With r2SCAN, we obtain for Rb2PdI5 (P4/mmm, #123) a formation energy of -0.97 eV per atom.
Calculations on Cs2TcCl6 (Fm-3m) with r2SCAN yield a formation energy of -1.73 eV per atom.